Simulation summary

the reaction SiHCl3* → SiHCl2* + Cl* on Ru/Si-terminated CsCl-type RuSi(110) precovered with 6.2 CO per nm², 0.97 nm² cell
functional: harmonic transition-state theory on RPBE//rev-vdW-DF2
remark: the surface itself rearranges; DFT didn't follow the whole path
log10 of the site-normalized backward rate constant in s⁻¹ at unit coverages, 300 °C: -6.2

gas-phase ligand exchange Ru(acac)2(CO)2 + SiH(CH3)3 → RuH(acac)(CO)2 + Si(CH3)3(OC(CH3)(CHC(CH3)(O))), acac: acetylacetonate
functional: transition-state theory with Eckart tunneling on PBE0-D3(BJ)//ωB97X-D3(BJ)
remark: not checked against measurements; part of the path wasn't followed, so the barrier may be higher
log10 of the bimolecular rate constant in cm³/(molecule·s) at 100 °C (high-pressure limit): -26.0
log10 of the bimolecular rate constant in cm³/(molecule·s) at 200 °C (high-pressure limit): -23.8
log10 of the bimolecular rate constant in cm³/(molecule·s) at 300 °C (high-pressure limit): -22.4
log10 of the bimolecular rate constant in cm³/(molecule·s) at 400 °C (high-pressure limit): -21.3

(101) surface of α-cristobalite SiO2 with 4.9 Q³ silanols/nm², band of the bend of OH bonded to Hf and Si (the higher in wavenumber of 2 such; one mode per cell) at the reacting site after the step O-Hf(C5H5)(OH)2* + H2O → O-Hf(OH)3* + CpH (earlier: HfCp(NMe2)3 binds at O-H and loses NMe2 as HNMe2, then H2O replaces the grafted group's NMe2 with OH, releasing HNMe2 (twice)), cell covering 1.6 square nanometres
functional: GGA-PBEsol
remark: such values missed their lab check in r2SCAN+rVV10; the product may have lower forms
harmonic wavenumber: 1107 cm⁻¹

In-site-doped In2O3 (Ia-3) with [Mn]/([Mn] + [In]) = 3.12% (9.5×10²⁰ cm⁻³), charge-neutral periodic doping, site bonded to 6 oxygen atoms, cell fixed to the undoped r2SCAN lattice, dopant site symmetry 2, no spin-orbit interaction
functional: LAK on r2SCAN geometries
remark: not checked against measurements; another form is close in energy, and other methods may prefer it
calculated band-centre energy of the second-lowest majority-spin gap-state band, referenced to the VBM: 1.04 eV
calculated bottom of the second-lowest in-gap impurity band in the majority-spin channel, referenced to the valence band maximum: 1.02 eV
calculated E_top of the second-lowest majority-spin gap impurity band, referenced to EV: 1.05 eV
occupation of the second-lowest majority-spin in-gap impurity band: 100 %
Mn-projected weight of the second-lowest majority-spin impurity band within the bandgap: 50 %
weight of the second-lowest majority-spin in-gap impurity band on the atoms neighboring Mn: 39 %

silicon (001)-2x1 passivated with chlorine except at the sites involved, reaction C2H2(g) → C2H2* (addition to dangling bonds; one C atom bonds to each site) at the two atoms of one dimer (bare Si and bare Si), calculated in a cell of 2.36 square nanometers
functional: HSE06-D3(BJ)//r2SCAN+rVV10 with a ωB97M-V cluster correction
remark: not checked against measurements
energy change on reactant adsorption (adsorbed minus separated): -0.74 eV
energy change on forming the product from the separated reactants: -3.24 eV

the reactant complex of the gas-phase protolysis Ta(CH3O)2I3 + CH3OH → Ta(CH3O)3I2 + HI, singlet
functional: ωB97X-D3(BJ)
H–I distance (bond formed in the reaction): 2.63 Å
Mayer bond order for the hydrogen–iodine bond established in the course of the reaction: 0.05

gas-phase dissociation WCl5(NHtBu) → WCl5 + NHtBu
functional: B2GP-PLYP-D3(BJ)//ωB97X-D3(BJ)
remark: not checked against measurements
energy required to break the bond at T = 0 K: 2.55 eV

bare Ir(111) surface, Cl atom (bonded to W, and to Ir of the surface; Cl-W 2.55 Å, Cl-surface Ir 2.40 Å; one of 2 alike) of intact adsorbed WOCl4, adsorbed at a surface density of 0.98 × 10¹⁴ per cm²
functional: RPBE ΔSCF on r2SCAN+rVV10 geometries
remark: its lab check passed, but had no case like this; partly dissociated, with a bond stretched by over 18%; at best metastable, as a reacted form is lower
Cl 2p3/2 core-level binding energy relative to EF (calibrated against one experimental peak): 198.28 eV